Simulation summary

With rMS-RPBEl, we obtain for tetragonal BaAg₂PtAu [I4mm] a density of electronic states g(E) within roughly 0.2 eV on either side of the Fermi level of 0.329 states/eV per atom.

Calculations on tetragonal SrRu₂GeAs [I4mm] (+1% biaxial strain in the (001) plane) with v2-sregTM yield a density of electronic states g(E) within roughly 0.2 eV on either side of the Fermi level of 0.491 states/eV per atom.

With BLYP, we obtain for orthorhombic divanadium nitride [Pnnm] a density of electronic states g(E) within roughly 0.2 eV on either side of the Fermi level of 0.642 states/eV per atom.

Calculations on trigonal HfV₂C₂N [P3m1] with optB86b-vdW yield a density of electronic states g(E) within roughly 0.2 eV on either side of the Fermi level of 0.381 states/eV per atom.

With MS2, we obtain for hexagonal cobalt monoboride [P6₃/mmc] (on the lattice of IrB) (remark: doubtful) a density of electronic states g(E) within roughly 0.2 eV on either side of the Fermi level of 0.381 states/eV per atom, a Fermi-surface average of v_F of 2.599 10⁵ m/s and a maximum spin magnetic moment on a single atom of 0.150 μ_B.

Calculations on monoclinic GaAl₃N₃As [Pm] (+1.6% uniaxial strain along [100]) with LDA yield a density of electronic states g(E) within roughly 0.2 eV on either side of the Fermi level of 0.076 states/eV per atom, a strain-induced change in total energy of 2.432 meV per atom and a σ_uniaxial (tensile > 0) of 3.848 GPa.

Calculations on rhombohedral CdAl₄N₄Te [R3m] with PBEsol yield a density of electronic states g(E) within roughly 0.2 eV on either side of the Fermi level of 0.142 states/eV per atom.

With PBEsol, we obtain for orthorhombic In₃AlNSb₃ [Amm2] (+3% shear strain between [010] and [001]) a density of electronic states g(E) within roughly 0.2 eV on either side of the Fermi level of 0.259 states/eV per atom, a strain-induced change in total energy of 1.616 meV per atom and a σ_shear of 0.626 GPa.